Calculated properties

Crystal & Case & Method & Remark & Log10 of the zero-point-corrected reverse rate per second (at 125 °C) & Log10 of the zero-point-corrected reverse rate per second (at 400 °C) \\
\hline
a Ga dangling bond (backed by three As) near the interface of Al2O3 on In0.5Ga0.5As(110) & 0.8 Å into the In0.5Ga0.5As from interface 2, the lower (110) face of In0.5Ga0.5As against Al2O3, total charge 0, reaction: Ga-H → bare Ga + H in a nearby bond & HSE06 + transition-state theory with a kT/h prefactor & one path at one site in one model; the bonds that change differ from those named; the products have a lower arrangement; not checked against measurements & 7.5 & 9.9 \\
silicon dangling bond with two O back-bonds and one Si back-bond near the SiO$_{2}$/Si(111) interface & 1.4 Å into the amorphous SiO2 from interface 1, total charge +1, reaction: Si-H → bare Si + H in a nearby bond & HISS + transition-state theory with a kT/h prefactor & one path at one site in one model; the same calculation in HSE06 missed its lab check & 6.4 & 9.3 \\
threefold-coordinated Ge with two Si and one Ge neighbours and an unpaired dangling bond, near SiO$_{2}$ on relaxed Si$_{0.5}$Ge$_{0.5}$(001) & 0.5 Å into the Si0.5Ge0.5 from interface 2, total charge 0, reaction: Ge• + NH3 → Ge-NH2 + H & r2SCAN + transition-state theory with a kT/h prefactor & one path at one site in one model; the bonds that change differ from those named; the released atom ends up bonded, not free; not checked against measurements & 8.8 & 10.7 \\
near-interface Si dangling bond with three C back-bonds at nitrided SiO$_{2}$ on polar-face 4H-SiC & 0.7 Å into the 4H-SiC from interface 1, the Si face, (0001), of 4H-SiC against nitrided SiO2, total charge 0, reaction: Si-F + H2O → Si-OH + HF & HISS + transition-state theory with a kT/h prefactor & one path at one site in one model; an end point may not be fully relaxed; not checked against measurements & -6.5 & 1.7 \\
V_O near the Al$_{2}$O$_{3}$/Al$_{0.25}$Ga$_{0.75}$N(0001) interface & 1.1 Å into the amorphous Al2O3 from interface 1, the Ga face, (0001), of Al0.25Ga0.75N against Al2O3, total charge +2, reaction: H in the O vacancy + H on a nearby anion → the vacancy + H2 & HSE06 + transition-state theory with a kT/h prefactor & one path at one site in one model; not checked against measurements & 9.9 & 11.4 \\
N dangling bond bonded to two Si, close to the interface of Si$_{2}$N$_{2}$O on (001) Si & 3.2 Å into the amorphous Si2N2O from interface 2, total charge 0, reaction: N• + H2 → N-H + H & HSE06 + transition-state theory with a kT/h prefactor & one path at one site in one model; only one step of a longer route, starting from an intermediate; not checked against measurements & 1.9 & 6.6 \\